Relaxed structures from a DFT study of AlH(CH3)2 adsorbed on Al/Ir-terminated IrAl(110) precovered with 7.8 Cl per nm²

They can include metastable forms and reference structures, such as a clean host or a free molecule. Learned potentials proposed many of the starting structures, and made any amorphous part.

A slab (Al33C2Cl8H7Ir32), relaxed in rev-vdW-DF2 with the first 32 atoms held:
82
Lattice="10.4141 0 0 -3.4714 9.8185 0 0 0 25" pbc="T T F"
Ir 0.868 1.227 6
Al 3.471 1.227 6
Ir 6.075 1.227 6
Al 8.678 1.227 6
Al 0 3.682 6
Ir 2.603 3.682 6
Al 5.207 3.682 6
Ir 7.81 3.682 6
Ir -0.868 6.136 6
Al 1.736 6.136 6
Ir 4.339 6.136 6
Al 6.943 6.136 6
Al -1.736 8.591 6
Ir 0.868 8.591 6
Al 3.471 8.591 6
Ir 6.075 8.591 6
Al 0 0 8.126
Ir 2.603 0 8.126
Al 5.207 0 8.126
Ir 7.81 0 8.126
Ir -0.868 2.455 8.126
Al 1.736 2.455 8.126
Ir 4.339 2.455 8.126
Al 6.943 2.455 8.126
Al -1.736 4.909 8.126
Ir 0.868 4.909 8.126
Al 3.471 4.909 8.126
Ir 6.075 4.909 8.126
Ir -2.603 7.364 8.126
Al 0 7.364 8.126
Ir 2.603 7.364 8.126
Al 5.207 7.364 8.126
Al 3.483 1.21 10.243
Ir 0.845 1.251 10.229
Al 5.228 3.671 10.245
Ir 7.837 3.672 10.226
Ir -0.865 6.134 10.229
Ir 4.327 6.129 10.207
Al 6.92 6.127 10.223
Al -1.744 8.596 10.218
Ir 0.862 8.592 10.217
Al 3.481 8.582 10.24
Ir 6.077 8.595 10.187
Ir 6.084 1.226 10.253
Al 8.687 1.23 10.263
Al 0.01 3.699 10.268
Ir 2.638 3.651 10.272
Al 1.729 6.134 10.254
Ir 6.133 4.853 12.238
Ir 2.733 7.295 12.242
Ir 7.641 7.435 12.176
Ir -0.804 9.739 12.21
Ir 7.787 0.007 12.251
Ir 4.41 2.392 12.294
Ir 0.817 4.97 12.3
Al 1.694 2.444 12.4
Ir -0.874 2.479 12.39
Al 3.484 4.933 12.465
Al 8.658 4.944 12.518
Al 0.006 0.013 12.58
Al 7.042 2.505 12.562
Al -0.033 7.362 12.565
Al 1.723 9.696 12.563
Al 5.202 7.38 12.884
H -0.488 1.991 13.92
Cl 3.079 3.138 14.22
Cl -1.802 6.69 14.324
Cl 1.561 0.204 14.401
Cl 5.832 1.65 14.403
Cl 1.697 8.06 14.409
Cl 5.292 5.629 14.486
Cl 5.024 9.103 14.575
Cl 0.743 4.931 14.835
H 7.271 4.199 15.302
Al -0.671 3.202 15.36
C 8.004 3.81 16.015
H 1.394 2.036 16.507
H 7.541 2.964 16.551
H -0.093 1.085 16.744
C 0.31 2.106 16.662
H 8.191 4.604 16.76
H 0.137 2.603 17.634

A slab (Al33C2Cl8H7Ir32), relaxed in rev-vdW-DF2 with the first 32 atoms held:
82
Lattice="10.4141 0 0 -3.4714 9.8185 0 0 0 25" pbc="T T F"
Ir 0.868 1.227 6
Al 3.471 1.227 6
Ir 6.075 1.227 6
Al 8.678 1.227 6
Al 0 3.682 6
Ir 2.603 3.682 6
Al 5.207 3.682 6
Ir 7.81 3.682 6
Ir -0.868 6.136 6
Al 1.736 6.136 6
Ir 4.339 6.136 6
Al 6.943 6.136 6
Al -1.736 8.591 6
Ir 0.868 8.591 6
Al 3.471 8.591 6
Ir 6.075 8.591 6
Al 0 0 8.126
Ir 2.603 0 8.126
Al 5.207 0 8.126
Ir 7.81 0 8.126
Ir -0.868 2.455 8.126
Al 1.736 2.455 8.126
Ir 4.339 2.455 8.126
Al 6.943 2.455 8.126
Al -1.736 4.909 8.126
Ir 0.868 4.909 8.126
Al 3.471 4.909 8.126
Ir 6.075 4.909 8.126
Ir -2.603 7.364 8.126
Al 0 7.364 8.126
Ir 2.603 7.364 8.126
Al 5.207 7.364 8.126
Ir 0.859 1.241 10.212
Al 3.462 1.213 10.234
Ir 6.096 1.214 10.225
Al 0.006 3.689 10.241
Ir 2.594 3.69 10.229
Al 5.204 3.662 10.218
Ir 7.836 3.657 10.236
Al 1.737 6.14 10.228
Ir 4.349 6.124 10.215
Al 6.924 6.144 10.235
Ir -0.896 6.159 10.23
Ir 0.872 8.589 10.224
Ir 6.067 8.596 10.203
Al 8.7 1.212 10.286
Al -1.762 8.604 10.257
Al 3.486 8.586 10.255
Ir 4.458 2.324 12.196
Ir 0.974 4.865 12.224
Ir 5.963 4.929 12.191
Ir 2.515 7.418 12.222
Ir 2.493 0.048 12.251
Ir -0.782 2.467 12.344
Ir 7.8 7.315 12.263
Ir 4.502 9.682 12.282
Al 8.679 4.896 12.428
Al 7.008 2.385 12.539
Al 1.789 2.468 12.546
Al -0.021 7.393 12.53
Al 3.48 4.891 12.578
Al 5.2 7.291 12.842
Al 1.762 9.795 12.75
Al 0.03 0.071 12.92
H 9.29 2.809 13.941
Cl 6.794 3.963 14.326
Cl -0.179 5.727 14.319
Cl 3.424 2.961 14.366
Cl 0.046 9.238 14.442
Cl 6.862 0.365 14.466
Cl 3.419 6.681 14.472
Cl 6.894 7.231 14.571
Cl 0.177 0.375 15.33
Al -0.475 2.504 15.732
H 1.587 4.186 15.785
H 7.43 2.006 16.457
C 1.012 3.548 16.464
C 8.313 2.542 16.818
H 1.72 2.862 16.96
H 8.028 3.583 17.035
H 0.58 4.202 17.241
H 8.615 2.083 17.779

A slab (Al33C2Cl8H7Ir32), relaxed in rev-vdW-DF2 with the first 32 atoms held:
82
Lattice="10.4141 0 0 -3.4714 9.8185 0 0 0 25" pbc="T T F"
Ir 0.868 1.227 6
Al 3.471 1.227 6
Ir 6.075 1.227 6
Al 8.678 1.227 6
Al 0 3.682 6
Ir 2.603 3.682 6
Al 5.207 3.682 6
Ir 7.81 3.682 6
Ir -0.868 6.136 6
Al 1.736 6.136 6
Ir 4.339 6.136 6
Al 6.943 6.136 6
Al -1.736 8.591 6
Ir 0.868 8.591 6
Al 3.471 8.591 6
Ir 6.075 8.591 6
Al 0 0 8.126
Ir 2.603 0 8.126
Al 5.207 0 8.126
Ir 7.81 0 8.126
Ir -0.868 2.455 8.126
Al 1.736 2.455 8.126
Ir 4.339 2.455 8.126
Al 6.943 2.455 8.126
Al -1.736 4.909 8.126
Ir 0.868 4.909 8.126
Al 3.471 4.909 8.126
Ir 6.075 4.909 8.126
Ir -2.603 7.364 8.126
Al 0 7.364 8.126
Ir 2.603 7.364 8.126
Al 5.207 7.364 8.126
Ir 0.865 1.237 10.209
Ir 6.09 1.211 10.194
Al 8.663 1.217 10.241
Al 0.024 3.698 10.24
Ir 7.837 3.678 10.194
Ir -0.845 6.135 10.24
Ir 4.334 6.126 10.226
Al 6.933 6.129 10.233
Al -1.743 8.602 10.22
Ir 0.858 8.586 10.23
Ir 6.063 8.597 10.208
Al 3.497 1.228 10.253
Ir 2.627 3.668 10.258
Al 5.246 3.664 10.264
Al 1.739 6.128 10.277
Al 3.469 8.582 10.261
Ir 7.675 7.466 12.178
Ir -0.793 9.751 12.211
Ir 7.709 0.084 12.261
Ir 4.551 2.341 12.265
Ir 9.54 2.444 12.256
Ir 0.861 4.875 12.318
Ir 6.189 4.853 12.255
Ir 2.736 7.279 12.273
Al -1.716 4.901 12.442
Al 1.756 2.423 12.465
Al 3.509 4.866 12.506
Al 0 7.331 12.546
Al 1.731 9.74 12.617
Al 10.386 0.032 12.655
Al 5.221 7.388 12.8
Al 7.066 2.523 12.996
H -0.497 2.128 13.797
Cl 3.414 3.162 14.293
Cl -1.649 6.805 14.294
Cl 1.616 0.386 14.405
Cl 5.463 5.753 14.484
Cl 1.792 8.146 14.45
Cl 5.154 9.2 14.48
Cl 0.629 4.672 14.844
Cl 7.298 2.797 15.317
Al -1.035 3.632 16.224
H -0.301 1.143 16.257
H 7.947 5.717 16.806
C -0.18 2.017 16.91
H 0.897 2.166 17.084
C -1.7 5.113 17.312
H -0.886 5.787 17.619
H 9.766 1.769 17.878
H 8.258 4.7 18.227

A slab (Al33C2Cl8H7Ir32), relaxed in rev-vdW-DF2 with the first 32 atoms held:
82
Lattice="10.4141 0 0 -3.4714 9.8185 0 0 0 25" pbc="T T F"
Ir 0.868 1.227 6
Al 3.471 1.227 6
Ir 6.075 1.227 6
Al 8.678 1.227 6
Al 0 3.682 6
Ir 2.603 3.682 6
Al 5.207 3.682 6
Ir 7.81 3.682 6
Ir -0.868 6.136 6
Al 1.736 6.136 6
Ir 4.339 6.136 6
Al 6.943 6.136 6
Al -1.736 8.591 6
Ir 0.868 8.591 6
Al 3.471 8.591 6
Ir 6.075 8.591 6
Al 0 0 8.126
Ir 2.603 0 8.126
Al 5.207 0 8.126
Ir 7.81 0 8.126
Ir -0.868 2.455 8.126
Al 1.736 2.455 8.126
Ir 4.339 2.455 8.126
Al 6.943 2.455 8.126
Al -1.736 4.909 8.126
Ir 0.868 4.909 8.126
Al 3.471 4.909 8.126
Ir 6.075 4.909 8.126
Ir -2.603 7.364 8.126
Al 0 7.364 8.126
Ir 2.603 7.364 8.126
Al 5.207 7.364 8.126
Ir 0.857 1.234 10.225
Al 3.471 1.228 10.238
Ir 6.083 1.221 10.223
Al 8.677 1.227 10.235
Al 0.002 3.679 10.237
Ir 2.614 3.674 10.227
Al 5.206 3.681 10.238
Ir 7.799 3.69 10.225
Ir -0.856 6.128 10.221
Al 1.739 6.135 10.237
Ir 4.329 6.144 10.225
Al 6.941 6.137 10.24
Al -1.738 8.592 10.24
Ir 0.856 8.6 10.225
Al 3.471 8.592 10.235
Ir 6.088 8.582 10.231
Ir 7.708 0.072 12.222
Ir -0.77 2.379 12.225
Ir 4.242 2.522 12.232
Ir 6.169 4.836 12.23
Ir 0.773 4.975 12.23
Ir 2.706 7.296 12.225
Ir 7.732 7.418 12.24
Ir -0.77 9.754 12.231
Al 3.472 4.911 12.648
Al 8.677 4.886 12.586
Al 0.022 7.372 12.573
Al 5.215 7.365 12.642
Al 6.944 9.809 12.642
Al 5.209 0.003 12.668
Al 1.734 2.453 12.65
Al 6.941 2.451 12.669
Cl 1.709 0.639 14.434
Cl 5.219 1.833 14.45
Cl 8.634 3.06 14.425
Cl 1.749 4.279 14.439
Cl 5.166 5.535 14.43
Cl 1.717 8.02 14.424
Cl 5.25 9.171 14.404
Cl -1.729 6.726 14.479
H 6.664 7.999 16.691
H 6.991 4.727 16.794
H -0.618 8.983 16.882
Al -2.437 7.127 17.008
H 8.71 4.651 17.262
H 0.122 7.418 17.306
C 7.77 5.208 17.406
C -0.761 8.058 17.462
H 7.476 5.07 18.461
H -0.763 8.347 18.527

A slab (Al33C2Cl8H7Ir32), relaxed in rev-vdW-DF2 with the first 32 atoms held:
82
Lattice="10.4141 0 0 -3.4714 9.8185 0 0 0 25" pbc="T T F"
Ir 0.868 1.227 6
Al 3.471 1.227 6
Ir 6.075 1.227 6
Al 8.678 1.227 6
Al 0 3.682 6
Ir 2.603 3.682 6
Al 5.207 3.682 6
Ir 7.81 3.682 6
Ir -0.868 6.136 6
Al 1.736 6.136 6
Ir 4.339 6.136 6
Al 6.943 6.136 6
Al -1.736 8.591 6
Ir 0.868 8.591 6
Al 3.471 8.591 6
Ir 6.075 8.591 6
Al 0 0 8.126
Ir 2.603 0 8.126
Al 5.207 0 8.126
Ir 7.81 0 8.126
Ir -0.868 2.455 8.126
Al 1.736 2.455 8.126
Ir 4.339 2.455 8.126
Al 6.943 2.455 8.126
Al -1.736 4.909 8.126
Ir 0.868 4.909 8.126
Al 3.471 4.909 8.126
Ir 6.075 4.909 8.126
Ir -2.603 7.364 8.126
Al 0 7.364 8.126
Ir 2.603 7.364 8.126
Al 5.207 7.364 8.126
Ir 0.894 1.223 10.193
Al 3.495 1.243 10.24
Al -0.009 3.674 10.233
Ir 2.626 3.68 10.24
Ir 7.806 3.671 10.226
Ir -0.88 6.143 10.209
Al 1.729 6.147 10.22
Ir 4.33 6.131 10.23
Al -1.75 8.581 10.241
Ir 0.865 8.601 10.209
Ir 6.09 8.575 10.194
Ir 6.099 1.213 10.258
Al 8.718 1.21 10.264
Al 5.21 3.673 10.278
Al 6.94 6.127 10.261
Al 3.497 8.592 10.253
Ir 0.733 5.012 12.178
Ir 2.678 7.297 12.211
Ir -0.753 2.399 12.255
Ir 4.333 2.419 12.318
Ir 6.208 4.824 12.273
Ir 7.71 7.448 12.261
Ir 4.55 9.705 12.265
Ir -0.875 9.807 12.256
Al 1.756 2.447 12.441
Al 6.98 2.412 12.506
Al 3.472 4.877 12.546
Al 1.756 9.786 12.464
Al 5.203 7.286 12.617
Al -0.027 7.396 12.655
Al -1.721 4.934 12.801
Al 0.123 0.068 12.996
H -0.498 9.489 13.797
Cl 6.889 0.711 14.294
Cl 1.826 4.354 14.294
Cl 1.618 7.753 14.405
Cl 8.937 3.3 14.485
Cl 5.266 5.693 14.451
Cl -1.787 6.747 14.48
Cl 4.099 2.216 14.844
Cl 0.357 0.339 15.317
Al 2.434 1.179 16.226
H -0.3 8.509 16.264
H 0.992 3.257 16.804
C -0.182 9.384 16.916
H 0.895 9.535 17.092
C 1.766 2.661 17.309
H 2.577 3.344 17.608
H -0.65 9.136 17.883
H 1.318 2.25 18.229

A slab (Al33C2Cl8H7Ir32), relaxed in rev-vdW-DF2 with the first 32 atoms held:
82
Lattice="10.4141 0 0 -3.4714 9.8185 0 0 0 25" pbc="T T F"
Ir 0.868 1.227 6
Al 3.471 1.227 6
Ir 6.075 1.227 6
Al 8.678 1.227 6
Al 0 3.682 6
Ir 2.603 3.682 6
Al 5.207 3.682 6
Ir 7.81 3.682 6
Ir -0.868 6.136 6
Al 1.736 6.136 6
Ir 4.339 6.136 6
Al 6.943 6.136 6
Al -1.736 8.591 6
Ir 0.868 8.591 6
Al 3.471 8.591 6
Ir 6.075 8.591 6
Al 0 0 8.126
Ir 2.603 0 8.126
Al 5.207 0 8.126
Ir 7.81 0 8.126
Ir -0.868 2.455 8.126
Al 1.736 2.455 8.126
Ir 4.339 2.455 8.126
Al 6.943 2.455 8.126
Al -1.736 4.909 8.126
Ir 0.868 4.909 8.126
Al 3.471 4.909 8.126
Ir 6.075 4.909 8.126
Ir -2.603 7.364 8.126
Al 0 7.364 8.126
Ir 2.603 7.364 8.126
Al 5.207 7.364 8.126
Ir 0.868 1.233 10.211
Ir 6.083 1.22 10.224
Al 8.696 1.221 10.25
Ir 2.608 3.681 10.216
Al 5.211 3.679 10.226
Ir 7.828 3.675 10.233
Ir -0.846 6.111 10.246
Ir 4.319 6.15 10.221
Al 6.939 6.127 10.218
Al -1.752 8.6 10.236
Ir 0.848 8.607 10.22
Al 3.469 8.6 10.232
Ir 6.08 8.583 10.206
Al 3.457 1.226 10.259
Al 0.022 3.674 10.283
Al 1.735 6.133 10.251
Ir 7.732 0.061 12.226
Ir 4.27 2.512 12.228
Ir 6.179 4.821 12.196
Ir 2.698 7.331 12.23
Ir 7.682 7.417 12.192
Ir -0.714 2.323 12.267
Ir 0.923 4.91 12.331
Ir -0.834 9.741 12.262
Al -0.001 7.343 12.441
Al 3.524 4.933 12.51
Al 5.195 0.014 12.643
Al -1.701 4.852 12.563
Al 5.209 7.363 12.555
Al 6.967 2.449 12.662
Al 1.774 2.449 12.785
Al -3.451 9.771 12.905
Cl -1.777 6.496 14.3
Cl 5.251 1.842 14.429
Cl 8.555 2.993 14.403
Cl 5.083 5.516 14.375
Cl 1.77 8.201 14.396
H 2.078 2.515 14.467
Cl 5.203 9.278 14.497
Cl -1.707 9.733 14.587
Cl 1.015 5.048 14.809
Al 1.728 3.167 16.007
H -0.232 1.486 16.33
H 4.276 3.401 16.513
C 0.236 2.285 16.921
C 3.337 3.728 16.981
H 3.383 4.826 17.064
H -0.556 3.003 17.188
H 0.601 1.837 17.86
H 3.314 3.32 18.004

A slab (Al32Cl8Ir32), relaxed in rev-vdW-DF2 with the first 32 atoms held:
72
Lattice="10.4141 0 0 -3.4714 9.8185 0 0 0 25" pbc="T T F"
Ir 0.868 1.227 6
Al 3.471 1.227 6
Ir 6.075 1.227 6
Al 8.678 1.227 6
Al 0 3.682 6
Ir 2.603 3.682 6
Al 5.207 3.682 6
Ir 7.81 3.682 6
Ir -0.868 6.136 6
Al 1.736 6.136 6
Ir 4.339 6.136 6
Al 6.943 6.136 6
Al -1.736 8.591 6
Ir 0.868 8.591 6
Al 3.471 8.591 6
Ir 6.075 8.591 6
Al 0 0 8.126
Ir 2.603 0 8.126
Al 5.207 0 8.126
Ir 7.81 0 8.126
Ir -0.868 2.455 8.126
Al 1.736 2.455 8.126
Ir 4.339 2.455 8.126
Al 6.943 2.455 8.126
Al -1.736 4.909 8.126
Ir 0.868 4.909 8.126
Al 3.471 4.909 8.126
Ir 6.075 4.909 8.126
Ir -2.603 7.364 8.126
Al 0 7.364 8.126
Ir 2.603 7.364 8.126
Al 5.207 7.364 8.126
Ir 0.881 1.218 10.226
Al 3.472 1.226 10.237
Ir 6.065 1.234 10.225
Al 8.679 1.226 10.237
Al 0.002 3.68 10.237
Ir 2.594 3.689 10.225
Al 5.209 3.68 10.237
Ir 7.824 3.673 10.225
Ir -0.877 6.143 10.226
Al 1.737 6.135 10.237
Ir 4.353 6.127 10.226
Al 6.944 6.135 10.237
Al -1.734 8.589 10.237
Ir 0.881 8.582 10.226
Al 3.473 8.589 10.237
Ir 6.065 8.598 10.225
Ir 2.51 0.065 12.227
Ir 4.438 2.383 12.228
Ir 9.452 2.519 12.227
Ir 0.968 4.837 12.228
Ir 5.982 4.974 12.228
Ir -2.505 7.293 12.228
Ir 2.51 7.428 12.228
Ir 4.437 9.747 12.229
Al 6.946 2.451 12.648
Al -1.731 4.907 12.632
Al 3.475 4.906 12.628
Al 0.003 7.361 12.639
Al 5.211 7.361 12.646
Al -3.468 9.815 12.625
Al 1.739 9.815 12.632
Al 1.738 2.45 12.656
Cl 6.92 0.62 14.438
Cl 0.029 1.82 14.435
Cl 3.438 3.061 14.437
Cl 6.959 4.256 14.436
Cl -0.031 5.526 14.435
Cl 3.497 6.719 14.434
Cl 6.908 7.978 14.435
Cl 0.023 9.171 14.434
